DD-PBE0 on HSE06 geometries gives the B-In pair (B_Si–In_Si) in diamond cubic Si (space group Fd-3m) (charge -1, spin 1/2, about C3v symmetry, nucleus: Si with 1 B at 2.04 Å and 3 Si at 2.39 Å, 2.04 Å from the atom with the most spin, mean of 3 alike) a spin-up minus spin-down electron count in the atom's Voronoi cell of 0.016 electrons.
PBEsol on HSE06 geometries predicts that the O-O pair (O_i–O_i) in 4H-SiC (4H polytype, charge -1, spin 1/2, about C1 symmetry, nucleus: Si with 4 C at 1.86 to 1.90 Å, 1.86 Å from the atom with the most spin) (remark: this charge is never the stable one) has a spin-up minus spin-down electron count in the atom's Voronoi cell of 0.014 electrons.
PBEsol on HSE06 geometries gives a N-on-O substitution in quartz (SiO2) (space group P3221) (charge +1, spin 1, about C1 symmetry, nucleus: Si with 3 O at 1.58 to 1.59 Å and 1 N at 1.80 Å, 1.8 Å from the atom with the most spin) (remark: HSE06, which gave the structure, may spread the hole too far) a spin-up minus spin-down electron count in the atom's Voronoi cell of -0.003 electrons.
r2SCAN on HSE06 geometries predicts that C on O's site next to interstitial F in monoclinic HfO2 (space group P21/c) (charge 0, spin 1/2, on the O site with 3 Hf at a mean 2.08 Å, about C1 symmetry, nucleus: C with 1 O at 1.44 Å and 3 Hf at 2.21 to 2.53 Å, part of the defect and with the most spin) (remark: a lower, rearranged state exists) has a spin-up minus spin-down electron count in the atom's Voronoi cell of 0.678 electrons.
r2SCAN on HSE06 geometries predicts that interstitial N in beta-Si3N4 (space group P63/m) (charge -2, spin 1/2, about C1 symmetry, nucleus: Si with 5 N at 1.76 to 1.86 Å, 1.76 Å from the atom with the most spin) (remark: this charge is never the stable one) has a spin-up minus spin-down electron count in the atom's Voronoi cell of -0.010 electrons.